According to r2SCAN ΔSCF on r2SCAN+rVV10 geometries, a surface W atom (bonded to H and 10 W, and to C and Al of the adsorbate; 0.1 Å above the adsorbate-free surface's top heavy atom) beside intact adsorbed AlMe3 on pristine tungsten (110) substrate (coverage 0.88 per nm²) (remark: its lab check passed, but had no case like this; at best metastable, as a reacted form is lower) has a W 4f7/2 core-level binding energy (CLBE, Fermi-level reference, aligned to one measured peak) of 31.27 eV, a ΔBE(W 4f7/2) vs. the substrate peak of -0.12 eV, an initial-state component of the W 4f7/2 binding energy shift with respect to the substrate line of 0.04 eV and a final-state relaxation term in BE(W 4f7/2) − BE(substrate W 4f7/2) of -0.16 eV.